Calculated properties

MS-B86bl predicts that the (100) surface of Nb5Fe (Cmmm) (9.1 Å film) (remark: doubtful: it includes the strain energy of another functional's geometry) has a surface energy of 2.25 J/m².

r²SCAN gives Al4GaN8Sc3 (Cm) a lattice constant a of 21.13 Å, a lattice constant b of 3.266 Å and a lattice constant c of 5.726 Å.

HSE06 predicts that a plumbic oxide(100) slab (C2/m) (thickness t = 7.8 Å) has an ionization energy of 8.44 eV.

HSE06 gives a N3Zr4(100) slab (I4/mmm) (thickness t = 9.1 Å) a calculated band gap of 0.00 eV.

r²SCAN gives Zn_Sc in rocksalt scandium monoselenide (Fm-3m) (1 out of 16) a substitution energy of 2.28 eV.

r²SCAN predicts that ScGa3Al2P6 (C222) has a volume of 21.3 Å³ per atom.

r2SCAN+SOC gives AlRu3Sc2 (Cmmm) a density of states within about 0.2 eV of the Fermi level of 0.787 states/eV per atom.

WC predicts that Al5As4N (Cm) (remark: doubtful: it includes the strain energy of another functional's geometry) has a formation energy of -0.50 eV per atom.

HSE06 predicts that a (010) film of Hg3ZnS4 (about 8 Å thick (on the ordered crystal's own axes), with Se for the outermost S) has a calculated smallest direct gap of 1.805 eV.

HSE06 predicts that a barium nickel trioxide(11-20) slab (P6_3mc) (thickness t = 11.2 Å) has a calculated smallest direct gap of 2.674 eV.

HSE06 gives a Pb5S6Sn(010) slab (C2/m) (thickness t = 18.7 Å) a calculated smallest direct gap of 0.395 eV.

HSE06 gives an AgPd3Te(010) slab (P2_1/m) (thickness t = 4.7 Å) (remark: doubtful: it includes the strain energy of another functional's geometry) a surface energy of 0.74 J/m².

DD-RSH-CAM predicts that Sn_P (site 2 of 2) in CsFO7P2Si (P2_1) (1 out of 8) has a calculated gap between filled and empty levels of 6.548 eV, a net spin moment of the cell of 1 μB and a largest spin moment on one atom of 0.890 μB.

r2SCAN+rVV10 gives Mn_Cu in copper monoxide (P4_2/mmc) (1 out of 16) a spin polarisation near the Fermi level of 11.75 %, a net spin moment of the cell of 3.106 μB and a largest spin moment on one atom of 3.236 μB.

HSE06 predicts that a GaN4PZn2(100) slab (I-4) (thickness t = 4.5 Å) has a calculated band gap of 1.75 eV.

HSE06 predicts that an AuNb5Pd4(101) slab (P4/mmm) (thickness t = 11.1 Å) has a calculated band gap of 0.00 eV.